Calculated properties

compound & case & method & remark & result \\
\hline
a-Si3N4 & reaction Si-N + NH3 → Si-NH2 + H-N of one molecule with one Si-N bond, mean over 3 typical bonds & r2SCAN+rVV10 & barely checked against measurements; a learned potential made the glass; probably about 0.2 eV too low, to judge by coupled cluster on molecules; many such bonds gave no path; at some sites the attacked bond doesn't fully break; at some sites a higher saddle may lie on the way; at some sites it includes the molecule's move from another atom, where it may react more easily; at some sites the molecule is no longer intact at the start & E_act with respect to the molecule's most favorable state next to the bond 1.10 eV \\
Si(100)-(2×1) slab fully H-capped at the dimers, one H per dimer atom & etch step (*Ge)(*Si)(*SiH)SiH + HCl(g) → (*Ge)(*SiH)SiHCl + *SiH (HCl breaking the Si-Si back bond; Ge in place of one of the site's Si neighbours), 1.18 nm² cell & ωB97M-V//r2SCAN+rVV10 & r2SCAN+rVV10 missed its lab check on barriers; a higher saddle may lie on the way; other bonds change too & forward activation barrier starting from the adsorbed reactant 1.78 eV; apparent activation barrier relative to the separated reactants 1.59 eV; reverse barrier 1.90 eV; overall barrier height, max(E_j − E_i) for state j after state i 1.78 eV \\
amorphous SiO2 with 4.1 OH/nm² & reaction O-H* + SiMe3(NC4H8) → O-SiMe2(NC4H8)* + CH4 (first ligand exchange), 1.45 nm² cell & r2SCAN+rVV10 & this method missed its lab check on barriers; a barrierless path may exist; one patch of a glass that a learned potential made; the reference surface relaxed to a lower form & surface reaction barrier from the adsorbed reactant, E_act 1.59 eV; relative energy of the transition state (zero = separated reactants) 0.45 eV; reverse barrier height with respect to the products in their adsorbed state 2.39 eV \\
stepped 4H-SiC(000-1) surface with bilayer steps, H-terminated except at the reaction site & reaction NH2* → NH* + H* (decomposition of an adsorbed fragment; the group's H moves to a surface Si atom that is two bonds from its site) at two neighbouring atoms of a step's edge (Si-NH2 and bare Si), 2.62 nm² cell & rev-vdW-DF2//r2SCAN+rVV10 & r2SCAN+rVV10 missed its lab check on barriers & energy barrier 1.62 eV; reverse barrier 0.62 eV \\
clean Si(001)-2×1, with one As atom in the nearest like top site that isn't bonded to the site & reaction Si2H6(g) → Si2H5* + H* (dissociative adsorption) at the two atoms of one dimer (bare Si and bare Si), 2.36 nm² cell & rev-vdW-DF2//r2SCAN+rVV10 & r2SCAN+rVV10 missed its lab check on barriers & surface reaction barrier from the adsorbed reactant, E_act 0.26 eV; relative energy of the transition state (zero = separated reactants) -0.32 eV; reverse barrier 2.06 eV; overall kinetic barrier (largest cumulative energy climb between any state and a later one) 0.26 eV \\
(2×1)-reconstructed Si0.5Ge0.5(100) with each dimer atom capped by one H & reaction Si-H* + BCl3 → Si-Cl* + BHCl2, 1.22 nm² cell & r2SCAN+rVV10 & this method missed its lab check on barriers; one random arrangement of the alloy & E_TS − E_IS, with the adsorbed state as initial state (IS) 0.59 eV; ΔE_TS (vs. separated reactants) 0.30 eV \\
bare TiN(100) & reaction HfCp(NMe2)3 → Hf(C5H5)(NMe2)2* + NMe2* (dissociative adsorption), 1.16 nm² cell & rev-vdW-DF2//r2SCAN+rVV10 & r2SCAN+rVV10 missed its lab check on barriers; crowded by its periodic images; its electronic state is in doubt & surface reaction barrier from the adsorbed reactant, E_act 0.82 eV; relative energy of the transition state (zero = separated reactants) -0.84 eV; reverse barrier 1.42 eV; overall kinetic barrier (largest cumulative energy climb between any state and a later one) 0.82 eV \\
bare (-111) surface of monoclinic ZrO2 & etch step CH3Cl(g) → CH3 (on 1 O) + Cl (on 1 Zr) (CH3Cl breaking its C-Cl bond), 1.33 nm² cell & HSE06-D3(BJ)//r2SCAN+rVV10 & not checked against measurements & forward activation barrier starting from the adsorbed reactant 1.52 eV; apparent activation barrier relative to the separated reactants 0.74 eV; reverse barrier 2.34 eV; overall barrier height, max(E_j − E_i) for state j after state i 1.52 eV \\
bare Ge(100) in the p(2×2) buckled-dimer reconstruction & reaction GeH4 → GeH3* + H*, 1.28 nm² cell & r2SCAN+rVV10 & this method missed its lab check on barriers; a lower path may exist & E_TS − E_IS, with the adsorbed state as initial state (IS) 0.63 eV; ΔE_TS (vs. separated reactants) 0.23 eV \\
chlorinated monoclinic HfO2(-111), with 9.2 Cl per nm² & ligand transfer Cl* + BBr3 → Br* + BClBr2, which hands Br to a top Hf atom (originally bonded to 4 O and 3 Cl), 1.31 nm² cell & HSE06-D3(BJ)//r2SCAN+rVV10 & r2SCAN+rVV10 missed its lab check on barriers; a lower path may exist; includes the strain of a crowded layer & forward activation barrier starting from the adsorbed reactant 1.48 eV; apparent activation barrier relative to the separated reactants 0.94 eV; max_(i<j) (E_j − E_i) along the reaction path, including desorption 1.48 eV \\
bare Co(0001) & reaction Mo(MeCp)(CO)2(NO) → O* + C8H7MoNO2* (Mo(MeCp)(CO)2(NO) = dicarbonyl(methylcyclopentadienyl)(nitrosyl)molybdenum), 0.84 nm² cell & optB88-vdW//r2SCAN+rVV10 & r2SCAN+rVV10 missed its lab check on barriers; other bonds change too & E_TS − E_IS, with the adsorbed state as initial state (IS) 0.60 eV; ΔE_TS (vs. separated reactants) -2.37 eV \\
clean (110) surface of tungsten & reaction MoCl5 → MoCl4* + Cl* at a full inhibitor layer of pyrrole (bound by pyrrole → C4H4N* + ½ H2; 4.7 per nm²), 1.48 nm² cell & rev-vdW-DF2//r2SCAN+rVV10 & not checked against measurements; from a constrained structure, not a true saddle; the adsorbed precursor is ionized, so this holds only at about one per cell; the top may be a constrained point on the way into the layer & E_TS − E_IS, with the adsorbed state as initial state (IS) 1.59 eV \\